Calculated properties

Within r²SCAN-D4/SMD//B3LYP-D4 with no outer waters, the aqueous equilibrium [Pd(C2H3O2)(H2O)3]⁺ + C2H3O2⁻ ⇌ [Pd(C2H3O2)2(H2O)2] + H2O (ligand, in any protonation state: acetate) (remark: the same calculation in ωB97M-V/SMD missed its lab check; the method's mean absolute error on like measurements is 10.1 log units) is found to have a log10 of the stability constant at 25 °C of 12.5. the reaction Ni(CH2CHCH2)(Cp)* → Ni(CH2CCH2)(Cp)* + H* on Ni-terminated δ-Ni2Si(100) (axes b < a < c) precovered with 4.8 I per nm² (1.05 nm² cell) was studied in RPBE//rev-vdW-DF2 (remark: the barrier may be too high, as the path starts above the reactants' lowest state; the layer rearranges into a higher form than its reference, and a lower one may exist; a lower path may have been missed; the reactant is unbound in this method, so this means little), where its Ea from the adsorbed reactant equals 1.35 eV. A complex of a substitutional Au dopant and Li in an interstitial position (Au_Si–Li_i) in Si-I (total magnetic moment 1 μB for q = -1 and 0 μB for q = -2) was studied in r2SCAN (remark: one charge would lose its carrier to a band), where its mass-weighted displacement ΔQ between charge states -1 and -2 equals 1.25 amu^½ Å and its largest atomic displacement between the -1 and -2 charge states equals 0.07 angstrom. cyclo[C(CH3)(SiI2)CHCHCHCH]* → cyclo[C(CH3)(SiI)CHCHCHCH]* + I* on the Si-terminated ZrSi2(021) surface (axes c < a < b) was studied in harmonic transition-state theory on rev-vdW-DF2 (remark: this method missed its lab check on barriers; the saddle has no imaginary mode on a rigid slab; the barrier may be too low, as DFT didn't follow the whole path), where its log10 of the rate constant of the forward reaction in s⁻¹ at 200 °C equals 11.4, its log10 of the rate constant of the forward reaction in s⁻¹ at 300 °C equals 11.6, its log10 of the rate constant of the forward reaction in s⁻¹ at 400 °C equals 11.7 and its base-10 logarithm of the per-site reverse rate constant in s⁻¹ at 300 °C and unit coverages equals 2.5. Within LC-ωPBE-D3(BJ)/SMD//B3LYP-D4, the aqueous oxidation of the Ge-Si bond of Ge(SiH3)2(OH)-SiH3 (a cluster model of SiGe) by H2O2 with NH3 (3 further explicit waters, etchant at 1 mol/L, its parts already together, multistep oxidation) (remark: this method missed its lab check) is found to have a G(reactant complex) − G(separated reactants) at 25 °C of 15.0 kJ/mol, a Gibbs free energy of the first transition state (Si-O bond formation and H transfer) relative to the separated reactants at 25 °C of 49.8 kJ/mol, a ΔG (separated reactants → intermediate, bond uncleaved, T = 25 °C) of 45.3 kJ/mol, a Gibbs energy of the second transition state relative to the separated reactants (Ge-O forms, Ge-Si breaks and O-O breaks, 25 °C) of 80.2 kJ/mol and a G(product complex) − G(separated reactants) at 25 °C of -409.5 kJ/mol. A Ti atom (bonded to 4 N, and to N of the surface) of intact adsorbed Ti(NMe2)4 on clean (10-10) surface of GaN (surface coverage 1.01 nm⁻²) was studied in PBEsol ΔSCF on r²SCAN+rVV10 geometries (remark: its lab check passed, but had no case like this; partly dissociated, with a bond stretched by over 18%; its calibration, in a metal, may not carry over; less sure, as electrons probably drifted into a level that the hole pulls down; less sure for a transition metal in a compound), where its Ti 2p3/2 binding energy (referenced to the vacuum level of the adsorbate-free surface, calibrated to one measured line) equals 461.25 eV. Within HSE06 on r²SCAN geometries, an In atom (bonded to 6 O at 2.15 to 2.35 Å) in amorphous In-Zn-O with In:Zn = 2:1 (defect-free, melt-quenched sample 5) (remark: such values missed their lab check, which had only other elements; a learned potential made the glass) is found to have a ¹¹⁵In quadrupole coupling C_Q (eQV_zz/h) of -200 MHz. an unsupported 6-cation-layer slab model of the (100) surface of cubic fluorite CeO2 (Fm-3m) (29 Å² surface cell, 1 × (one O swapped for 2 F) on each of the top and bottom faces) was studied in one-shot HSE06 on r²SCAN+rVV10 orbitals and geometries (remark: this method missed its lab check; the k-mesh can miss a band edge), where its depth of the bulk valence band maximum below the average of the two surface vacuum levels equals 8.54 eV. Within r2SCAN, Pt migration by the vacancy mechanism in RhSi (Pnma) (on Rh's site, paired with a vacancy of Rh, axes b < a < c) (remark: not checked against measurements) is found to have an impurity–vacancy binding energy (positive if attractive) of 0.18 eV. neutral Si–N bond hydrolysis in SiF3–N(CH3)2 (SiCN cluster model) in water (model with 3 extra explicit waters, reacting associatively in pure water) was studied in LC-ωPBE-D3(BJ)/SMD//B3LYP-D4 (remark: this method missed its lab check; in ωB97M-V/SMD it lies below a neighboring minimum, so is no barrier from that side; a structure keeps a stray imaginary mode), where its ΔG of TS2 vs. separated reactants (H transfer, 25 °C) equals 25.0 kJ/mol. Cr in an interstitial position (Cr_i) in α-quartz SiO2 was studied in r2SCAN (remark: the guest may have taken a host atom's site), where its distance between Cr and its nearest neighbor O in the -2 charge state equals 1.95 angstrom. Within r²SCAN ΔSCF on r²SCAN+rVV10 geometries, a Si atom (in C6H18N3Si; bonded to 3 N, and to Ta of the surface) of reacted SiH(NMe2)3 (split into C6H18N3Si (on Ta) and H (on Ta)) on bare Ta(110) (coverage 0.81 per nm²) (remark: its lab check passed, but had no case like this; other products may be lower) is found to have a Si 2p3/2 BE (vs. EF, one-point calibration to experiment) of 100.67 eV. the reaction CH3CH2I* → CH3CHI* + H* on Mo(110) precovered with 1.8 CH2CHCHCH2 per nm² (1.12 nm² cell) was studied in rev-vdW-DF2 (remark: this method missed its lab check on clean surfaces' barriers; the layer has a lower arrangement that the search missed; the clean surface's value is doubtful; only an estimate, as no saddle converged; a reactant or product has no intact minimum; further bonds break past the saddle), where its ETS(covered) − ETS(clean), both relative to the gas phase equals 0.03 eV. An O atom (bonded to 2 In and 1 Zn at 1.93 to 2.11 Å) in amorphous In-Ga-Zn oxide (In:Ga:Zn = 3:1:1) (defect-free, quenched sample 8) was studied in r2SCAN (remark: such values missed their lab check; a learned potential made the glass), where its ¹⁷O quadrupolar coupling constant C_Q equals 4.13 MHz and its quadrupolar asymmetry parameter ηQ equals 0.31. Within transition-state theory on RPBE with PBEsol's prefactor, a single Co adatom on Bi-substituted Ru(0001) (Bi in 1/4 of the top layer) (remark: not checked against measurements; the adatom is metastable, as it's lower once it enters or rearranges the surface; the clean slab's structure differs between functionals; the added element's arrangement is assumed; the prefactor is assumed, and may be tenfold off) is found to have an exchange rate per path with a surface atom at 25 °C of 380 s⁻¹, an exchange rate per path with a surface atom at 100 °C of 42000 s⁻¹, an exchange rate per path with a surface atom at 250 °C of 8.8e+06 s⁻¹ and an exchange rate per path with a surface atom at 400 °C of 1.7e+08 s⁻¹. Within RPBE ΔSCF on r²SCAN+rVV10 geometries, a surface Ti atom (bonded to 5 N, and to Cl of the adsorbate; 0.1 Å below the adsorbate-free surface's top heavy atom; one of 5 alike) beside the adsorbed product of the step SiCl3* → SiCl2* + Cl* (earlier: Si2Cl6 dissociates at its bond to SiCl3; SiCl3 = trichlorosilyl) on clean (100) surface of TiN (surface coverage 0.86 nm⁻²) (remark: its lab check passed, but had no case like this; the program warned about the relaxation's electronic state; the product may have lower forms) is found to have a Ti 2p3/2 binding energy shift relative to the substrate peak of 0.13 eV. Within ωB97M-V/C-PCM//B3LYP-D4 with no outer waters, ligand substitution in aqueous medium ([Pt(OH)4(H2O)2] + C2H8N2 ⇄ [Pt(C2H8N2)(OH)4] + 2 H2O) (ligand, in any protonation state: ethylenediamine) (remark: not checked against measurements, and ωB97M-V/SMD's mean absolute error on binding constants is 9.3 log units) is found to have a log K at 25 °C of 30.5. Within RPBE//rev-vdW-DF2, the reaction Ru(chd)(CO)2* → Ru(CO)2* + chd* on Al/Ru-terminated RuAl(110) (chd: 1,3-cyclohexadiene) (remark: DFT didn't follow the whole path) is found to have an Ea from the adsorbed reactant of 1.22 eV. As on Ge's site in rutile GeO2 (P42/mnm) (charge 0, spin 1/2, about D2h symmetry, nucleus: Ge with 6 O at 1.87 to 1.92 Å, 2.9 Å from the atom with the most spin, mean of 2 alike) was studied in PBEsol on HSE06 geometries (remark: this charge is never the stable one; the isotropic part lacks core polarization), where its ⁷³Ge Fermi contact hyperfine interaction equals -29.9 MHz and its ⁷³Ge axial hyperfine parameter b (defined by A∥ = a + 2b) equals 0.04 MHz. Within r²SCAN+rVV10, one NO molecule in a-As2Se3 (bottleneck geometry for a single cell: centre to nearest atom of the empty glass 2.4 Å, shortest guest–glass separation N···Se 2.61 Å) (remark: not checked against measurements; a learned potential made the glass; the search can miss sites where the gas takes an electron or reacts) is found to have a permeation activation energy EP (maximum along the most favorable pathway through the glass, measured from the free gas) of 0.44 eV, an overall diffusion barrier along the optimal minimum-energy path (MEP) through the glass, referenced to the lowest-energy site of 0.80 eV and a zero-point energy (ZPE) correction to the energy barrier for permeation of 0.04 eV. The band of the symmetric C-H stretch of CH3 bonded to In (2 modes per cell) at the reacting site after the step InMe3 → InMe2* + Me* on pristine Rh(111) slab (in-plane cell area of 1.0 nm²) was studied in rev-vdW-DF2 (remark: the product may have lower forms), where its mean internuclear distance r of the bonds taking part in the stretch equals 1.100 angstrom. a (-201)-oriented freestanding β-Ga2O3 (C2/m) film 6 cation layers thick (indexed on a 12.2 × 3.0 × 5.8 Å cell, 2×1 supercell, 2 extra O per face bound as peroxide, per 45 Å² cell) was studied in r²SCAN+rVV10 (remark: not checked against measurements), where its surface stress f along the 6.08 Å cell axis (f > 0 for tension) equals -1.71 N/m, its diagonal component of the surface stress tensor perpendicular to the 6.08 Å lattice vector (tension taken as positive) equals 0.28 N/m and its shear surface stress along the 6.08 Å cell edge (absolute value) equals 0.27 N/m. the gas-phase exchange PtH(CH3)(cod) + AlH3 = PtH2(cod) + AlH2(CH3) (cod: 1,5-cyclooctadiene) was studied in ωB97X-D3(BJ), where its newly formed Pt–H bond distance in product 1 equals 1.59 angstrom, its Mayer bond order of the new Pt-H bond in the first product equals 0.91, its Hirshfeld charge of Pt in the first product equals 0.17 e, its new Al–C bond length in the second product equals 1.95 angstrom, its second-product Mayer bond order for the newly created Al–C bond equals 1.07 and its partial atomic charge of aluminum in the second product (Hirshfeld method) equals 0.52 e. Within rev-vdW-DF2, the reaction TiCpCl3* → TiCl3* + (Cp)* on Si/Ti-terminated C54-TiSi2(131) (axes a < b < c) (remark: this method missed its lab check; it probably has a faster way to split; DFT didn't follow the whole path) is found to have an Ea from the adsorbed reactant of 1.11 eV and a transition-state energy referenced to the vapour-phase reactant of -1.72 eV.